1. titanium monosilicide (TiSi) (space group Pnma, no. 62), Cd replacing Ti, element-rich limits at μi = μi(pure element) or where a vacancy formation energy reaches zero, other compounds neglected: optB86b-vdW on r2SCAN geometries (remark: not checked against measurements) dissolution energy of Cd from bulk Cd (Ti-rich) 3.77 eV, dissolution energy of Cd from bulk Cd (Si-rich) 2.23 eV
2. gas-phase reaction SnHCl + H2 → SnH2 + HCl: transition-state theory with Eckart tunneling on PW6B95-D3(BJ)//ωB97X-D3(BJ) (remark: the same calculation in ωB97M-V missed its lab check on rates) log10(k∞/cm³ molecule⁻¹ s⁻¹) at 100 °C -27.4, log10(k∞/cm³ molecule⁻¹ s⁻¹) at 200 °C -24.0, log10(k∞/cm³ molecule⁻¹ s⁻¹) at 300 °C -21.8, log10(k∞/cm³ molecule⁻¹ s⁻¹) at 400 °C -20.2
3. α-alumina, C replacing O, total magnetization (μB): 0 for q = +6, 1 for q = +5, metastable minimum for q = +5: DFT-HSE06 (remark: it has rearranged away from the named sites; one charge is never the lowest (negative U); the same atoms are lower as another defect; an unsure charge correction; such values missed their lab check) ΔE_rel at q = +6, initial geometry q = +5 1.78 eV, HR factor, q = +6, starting at the q = +5 geometry 40, effective phonon energy at charge +6, +6/+5 configuration coordinate 38 meV, ΔE_rel at q = +5, initial geometry q = +6 1.88 eV, HR factor, q = +5, starting at the q = +6 geometry 39, effective phonon energy at charge +5, +6/+5 configuration coordinate 42 meV
4. amorphous 3:2:1 indium-gallium-zinc oxide, O atom (bonded to 1 Ga and 2 Zn; 3.73 Å from the defect) at interstitial H (charge +1; as a hydroxyl; nearest metals Ga at 2.5 Å, In at 2.6 Å, Ga at 2.6 Å, In at 2.7 Å and In at 2.8 Å): DFT-r2SCAN (remark: not checked against measurements; a learned potential made the glass; without the cell's charged background, about 0.2 eV higher per unit of positive charge; with the core hole its sign may differ) initial-state ΔBE(O 1s) vs. the O mean in the defect-free film -0.21 eV, initial-state O 1s core-level shift (CLS) from the same atom's binding energy in the pristine structure 0.21 eV
5. monoclinic hafnium oxide, complex of N replacing O and Ba replacing Hf, q = +2, S = 1/2, 3-fold coordinated O site with a mean Hf–O distance of 2.08 Å, approximate C1 symmetry: r2SCAN on HSE06 geometries spin population summed over all Ba atoms 0.00 electrons, spin population summed over all Hf atoms 0.03 electrons, spin population summed over all N atoms 0.60 electrons, spin population summed over all O atoms 0.36 electrons
6. amorphous Ga-Zn oxide (Ga:Zn = 5:1), Zn atom (bonded to 4 O and 1 H; to 4 O without the defect; 2.06 Å from the defect) at interstitial H (charge -1; as H on metal; nearest metals Ga at 1.5 Å, Zn at 2.1 Å, Ga at 2.5 Å, Ga at 2.8 Å and Ga at 2.9 Å): DFT-r2SCAN (remark: such values missed their lab check; a learned potential made the glass; usually not the lowest form at this charge) electric quadrupole interaction constant C_Q(⁶⁷Zn) 20.8 MHz, ηQ 0.18
7. Ta single atom on free-standing 1L 1H-MoS2 with an opposite-face S divacancy at minimum separation, at 4% biaxial tensile strain: RPBE on r2SCAN+rVV10 geometries (remark: not checked against measurements; leaving the opening costs more) ΔE‡ for passage through the sheet, relative to the landing site 1.96 eV
8. wurtzite AlN (space group P63mc), C on N's site next to Hf on Al's site, charge -1, spin 1/2, about Cs symmetry, nucleus: Al with 4 N at 1.85 to 1.90 Å, 5.32 Å from the atom with the most spin, mean of 2 alike: r2SCAN on HSE06 geometries (remark: the isotropic part lacks core polarization) ²⁷Al isotropic hyperfine coupling constant 26.0 MHz, ²⁷Al anisotropic hyperfine constant b (A∥ = a + 2b) 1.07 MHz
9. substitutional B at the Σ5 (310)[001] symmetric tilt grain boundary in diamond-structure Si, charge 0, GB area of 0.94 nm² per solute atom: DFT-HSE06 (remark: not checked against measurements; a carrier is delocalized, so it depends on the cell's size) segregation energy at the most stable site, relative to a substitutional site in bulk Si (negative = favorable segregation) -0.12 eV
10. α-cristobalite SiO2(101) with 4.9 single silanols per nm², band of the Si-O stretch of OH bonded to Si (mixed with the motion of the slab's own bonds; the higher in wavenumber of 2 such; 2 modes per cell) at the reacting site after the step O-Hf(C5H5)(OH)2* + H2O → O-Hf(OH)3* + CpH (earlier: HfCp(NMe2)3 binds at O-H and loses NMe2 as HNMe2, then H2O replaces the grafted group's NMe2 with OH, releasing HNMe2 (twice)), 1.6 nm² cell: r2SCAN+rVV10 (remark: not checked against measurements; the product may have lower forms) infrared intensity per cell for polarization perpendicular to the surface 91 km/mol
11. a Si vacancy near the interface of Al2O3 on Si(001), 8.6 Å into the Si from interface 1, the upper (001) face of Si against Al2O3, at a site bonded to 4 Si: DFT-HSE06 (remark: one site in one model; a nearby site is lower; a lower state of another sort isn't counted; the defect moves or rebonds away from this site; this method missed its lab check; includes rebonding) vertical (Franck–Condon) transition level from charge state 0 to -1, above EV of Si 0.95 eV, Franck-Condon shift in the final state of the 0 → -1 charge transition 0.29 eV, vertical (Franck–Condon) transition level from charge state -1 to 0, above EV of Si 0.33 eV, Franck-Condon shift in the final state of the -1 → 0 charge transition 0.34 eV, offset ΔQ of the potential energy minima in the configuration coordinate diagram, 0/-1 9.1 amu^½ Å
12. bare GaN(10-10), recoil ejection of Ga from the surface, kick along the outward normal to the Ga atom, which has 3 Ga-N bonds to the surface and lies 0.26 Å below the highest atom, 0.99 nm² cell at 0 K, one trajectory after a recoil of 10.3 eV: r2SCAN molecular dynamics gallium height increase Δh at 98.93 fs 3.55 Å, gallium height increase Δh at 121.38 fs 4.03 Å, gallium height increase Δh at 146.64 fs 4.51 Å
13. pristine W(110), band of the C-H stretch of CH3 bonded to N (the higher in wavenumber of 2 such; 2 modes per cell) at the reacting site after the step SiMe3(NMe2) → SiMe3* + NMe2*, cell covering 1.1 square nanometres: rev-vdW-DF2 (remark: such values missed their lab check in r2SCAN+rVV10; the product may have lower forms) intensity-weighted centroid of the harmonic frequencies 2894 cm-1
14. tetrakis(dimethylamido)hafnium(IV) on the clean TiC(100) surface, intact molecule, surface coverage 0.82 nm^-2: vdW-DF2 (remark: the same calculation in r2SCAN+rVV10 missed its lab check) adsorbate binding energy Eb (more negative = stronger binding) -1.53 eV
15. one Cd atom on free-standing monolayer 1T-HfS2 with two S vacancies, one in each face and as close as they can be, where it lands: r2SCAN+rVV10 (remark: this method missed its lab check) d⊥ from the sheet mid-plane 2.06 Å
16. amorphous In-Ga-Zn oxide (In:Ga:Zn = 2:1:3), O atom (bonded to 2 In and 1 Zn; 3.51 Å from the defect) at an O vacancy (charge 0; the missing O was bonded to 3 In; nearest metals In at 1.9 Å, In at 2.0 Å, In at 2.6 Å, Ga at 2.7 Å and Ga at 3.2 Å): LAK on r2SCAN geometries (remark: such values missed their lab check; a learned potential made the glass) ¹⁷O quadrupolar coupling constant C_Q 4.71 MHz